DFT results

| Compound | Symmetry | Case | Method | Remark | Result |
|---|---|---|---|---|---|
| Zr5Ga2Sb | Fmmm | neutral Ga-on-Sb antisite, 32-atom cell, from the pure elements | MACE-MPA-0 (machine-learned potential) | - | formation enthalpy 0.93 eV |
| TaTiMoAl8Ni | P3m1 | - | TM | doubtful: it includes the strain energy of another functional's geometry | ΔE_mix vs. P3m1 Ta2MoAl8Ni and P3m1 Ti2MoAl8Ni -6.455 meV/atom |
| monoclinic AuCs4HCl2 | P2/m, no. 10 | selenium dopant on a chlorine site (site 1 of 2), site fraction 1/8 | LDA | doubtful: differences from other cells or methods may come from unequal k-meshes, smearings or other settings | maximum spin magnetic moment on a single atom 0.244 μ_B |
| NbLuSr2O6 double perovskite | - | (010) surface plane, 11.6 Å thin film | vdW-DF-cx | - | ionization energy 5.32 eV |
| hexagonal AlZn3Sr2 | P-6m2, no. 187 | - | PBEsol | - | volume per atom 24.6 Å^3/atom |
| tetragonal PtZr2Si2 | P4/mbm, no. 127 | (100) surface plane, 12.7 Å thin film | PBEsol | - | calculated bandgap energy 0.00 eV |
| rhombohedral KIBr2 | R-3m, no. 166 | (11-20) surface plane, 7.9 Å thin film | PBEsol | - | calculated Eg^dir 1.865 eV |
| hexagonal TaN | P-62m, no. 189 | silver dopant on a tantalum site (3-fold site), site fraction 1/18 | r2SCAN | - | cell length a 5.223 angstrom; c 2.901 angstrom; mean dopant-site bond length (CN = 3) 2.180 angstrom; atomic volume change ΔΩ/Ω0 0.582 % |
| orthorhombic Zn2Fe | Cmcm, no. 63 | (010) surface plane, 13.9 Å thin film | r2SCAN | - | magnetic moment 0.89 Bohr magnetons per atom |
| orthorhombic Hf2PbBaO6 | Imm2, no. 44 | fluorine dopant on an oxygen site (site 1 of 3), site fraction 1/18 | HSE06 | - | calculated max. energy gap near EF 4.429 eV; calculated HOMO-LUMO gap 0.000 eV |
| monoclinic BiSnSe3 | P21/m, no. 11 | (010) surface plane, 4.0 Å thin film | r2SCAN | - | electron affinity χ 4.62 eV |
| orthorhombic Zn3SSeTe | Imm2, no. 44 | - | r2SCAN | - | hole effective mass (harmonic mean over directions) 0.293 mₑ |
| rhombohedral FeCuSb | R3m, no. 160 | cobalt dopant on a copper site (8-fold site), site fraction 1/8 | PBEsol+DMFT | - | largest persistent d-electron local moment in the paramagnet 2.403 μ_B; largest instantaneous d-shell magnetic moment 2.640 μ_B |
| triclinic Cr2MnSe4 | P-1, no. 2 | neutral hydrogen interstitial, 28-atom supercell, referenced to the pure elements | PBEsol | - | formation enthalpy 1.05 eV |
| tetragonal Ga4YLa3 | P4/mmm, no. 123 | neutral lanthanum vacancy (14-fold site), 32-atom supercell, referenced to the pure elements | PBEsol | - | formation enthalpy 2.39 eV |
| hexagonal Mo3Ti3Ge2Si | P-62m, no. 189 | (10-10) surface plane, 12.0 Å thin film | HSE06 | - | near-Fermi-level density of states (DOS, window half-width ≈ 0.2 eV) 0.491 states/eV per atom |
| tetragonal Ag2AuGeSe4 | I-4, no. 82 | lithium dopant on a silver site (site 2 of 2), site fraction 1/8 | HSE06 | - | near-Fermi-level density of states (DOS, window half-width ≈ 0.4 eV) 0.456 states/eV per atom |
| monoclinic Ga8N7P | Cm, no. 8 | neutral nitrogen vacancy (site 4 of 5), 32-atom supercell, referenced to the pure elements | HSE06 | doubtful: it includes the strain energy of another functional's geometry | formation enthalpy 3.00 eV |
| cubic NiIrScMg | F-43m, no. 216 | iron dopant on an iridium site, site fraction 1/8 | HSE06 | doubtful: it includes the strain energy of another functional's geometry | substitution energy 3.39 eV |
| trigonal Rb2FrBr3 | P-3m1, no. 164 | (10-10) surface plane, 17.1 Å thin film | r2SCAN | - | ionization energy 4.96 eV |
| CaF2-type NiSi2 | - | (311) surface plane, 19.5 Å thin film | r²SCAN+rVV10 | - | E_surf 1.64 J/m² |
| Co3Ga3Ge | R-3m | neutral Co-on-Ge antisite, 28-atom cell, from the pure elements | BLYP | doubtful: it includes the strain energy of another functional's geometry | formation enthalpy -0.52 eV |
| MoTlO4 | Cmmm | - | AM05 | doubtful: it relaxed to a cell whose proportions differ from the given one's by over 8% | volume per atom 13.6 Å^3/atom |
| monoclinic Pb2SeTe | C2/m, no. 12 | (010) surface plane, 17.8 Å thin film | PBEsol | - | E_surf 0.35 J/m² |
| kotulskite (PdTe) | P63/mmc, no. 194 | arsenic dopant on a tellurium site, site fraction 1/24 | HSE06 | doubtful | near-Fermi-level density of states (DOS, window half-width ≈ 0.4 eV) 0.340 states/eV per atom |
| hexagonal Zn3Ta | P63/mmc, no. 194 | (0001) surface plane, 15.5 Å thin film | vdW-DF3-opt1 | doubtful: it includes the strain energy of another functional's geometry | E_surf 2.05 J/m² |
| hexagonal CaBaP2 | P-6m2, no. 187 | - | HSE12 | - | volume per atom 28.9 Å^3/atom |
| MgZnS2 | Pnma | (001) surface, 13.7 Å film | PBEsol | - | electron affinity χ 3.59 eV |
| monoclinic Ni2Ge3O8 | C2/m, no. 12 | - | PBEsol | - | magnetic moment 0.31 Bohr magnetons per atom |
| monoclinic Pb5Sn7Au2Ni6 | Pm, no. 6 | - | PET-OMat-S (machine-learned potential) | - | B0 71 GPa |
| TiRuRhZn | F-43m | (110) surface, 6.4 Å film | PBEsol | - | workfunction 4.72 eV |
| tetragonal Al3CuNiCo | P4mm, no. 99 | gold dopant on a nickel site, site fraction 1/4 | HSE12 | - | near-Fermi-level density of states (DOS, window half-width ≈ 0.4 eV) 0.222 states/eV per atom; spin polarization around the Fermi energy -20.91 %; total magnetic moment per cell 4.454 μ_B; maximum spin magnetic moment on a single atom 1.506 μ_B |